Simulation summary

r²SCAN with half a core hole predicts that an O atom (neighbours Zn at 1.98 Å (which has 4 O), In at 2.11 Å (5 O), Zn at 2.14 Å (4 O), In at 2.19 Å (5 O)) in amorphous InZnO_x (In/Zn = 2/1) (defect-free, quenched sample 8, 1 eV broadening, energy scale calibrated to ZnO's measured peak) (remark: such values missed their lab check; a learned potential made the glass) has an oxygen K-edge photoabsorption onset (defined by σ reaching 0.25 Mb) of 531.35 eV, an absorption-weighted mean photon energy ⟨E⟩ at the O K edge from 528 to 548 eV of 538.20 eV, an O K-edge XANES peak energy (peak 1 of 3) of 534.1 eV, an absorption peak position E_peak at the O K edge (peak 2 of 3) of 536.6 eV and an E_peak (O K-edge absorption, peak 3 of 3) of 540.1 eV.
LAK with a full core hole on r²SCAN geometries predicts that an O atom (of a hydroxyl; neighbours Ga at 1.94 Å (which has 4 O), Zn at 2.11 Å (4 O), In at 2.24 Å (6 O); H at 0.974 Å; 0.97 Å from the defect) at interstitial H (charge +1; as a hydroxyl; nearest metals Ga at 2.3 Å, Zn at 2.6 Å, In at 2.6 Å, Zn at 3.1 Å and Zn at 3.4 Å) in low-density amorphous InGaZnO4 (5.24 g/cm³) (1 eV broadening, energy scale calibrated to ZnO's measured peak) (remark: such values missed their lab check; a learned potential made the glass) has an oxygen K-edge photoabsorption onset (defined by σ reaching 0.25 Mb) of 534.27 eV, an absorption-weighted mean photon energy ⟨E⟩ at the O K edge from 528 to 548 eV of 539.47 eV, an O K-edge XANES peak energy (peak 1 of 3) of 536.2 eV, an absorption peak position E_peak at the O K edge (peak 2 of 3) of 540.1 eV and an E_peak (O K-edge absorption, peak 3 of 3) of 542.5 eV.
r²SCAN with half a core hole predicts that an O atom (neighbours Zn at 1.81 Å (which has 3 O), Ga at 1.86 Å (4 O), Zn at 1.99 Å (4 O); 2.44 Å from the defect) at an O vacancy (charge +2; the missing O was bonded to 1 Ga and 3 Zn; nearest metals Ga at 2.1 Å, Zn at 2.4 Å, Zn at 2.4 Å, Zn at 2.6 Å and Zn at 3.3 Å) in amorphous GaZnO_x (Ga/Zn = 1/2) (1 eV broadening, energy scale calibrated to ZnO's measured peak) (remark: such values missed their lab check; a learned potential made the glass; includes a lasting rearrangement of the glass) has an oxygen K-edge photoabsorption onset (defined by σ reaching 0.25 Mb) of 531.52 eV, an absorption-weighted mean photon energy ⟨E⟩ at the O K edge from 528 to 548 eV of 538.91 eV, an O K-edge XANES peak energy (peak 1 of 3) of 536.7 eV, an absorption peak position E_peak at the O K edge (peak 2 of 3) of 544.1 eV and an E_peak (O K-edge absorption, peak 3 of 3) of 546.4 eV.
r²SCAN with half a core hole gives an O atom (neighbours Zn at 1.95 Å (which has 4 O), Zn at 2.00 Å (4 O), Zn at 2.01 Å (4 O), Zn at 2.02 Å (4 O)) in amorphous Ga-Zn oxide (Ga:Zn = 1:5) (defect-free, quenched sample 3, 1 eV broadening, energy scale calibrated to ZnO's measured peak) (remark: such values missed their lab check; a learned potential made the glass) an oxygen K-edge photoabsorption onset (defined by σ reaching 0.25 Mb) of 531.89 eV, an absorption-weighted mean photon energy ⟨E⟩ at the O K edge from 528 to 548 eV of 538.97 eV, an O K-edge XANES peak energy (peak 1 of 4) of 534.8 eV, an absorption peak position E_peak at the O K edge (peak 2 of 4) of 537.0 eV, an E_peak (O K-edge absorption, peak 3 of 4) of 542.6 eV and an E_peak (O K-edge XAS, peak 4 of 4) of 544.3 eV.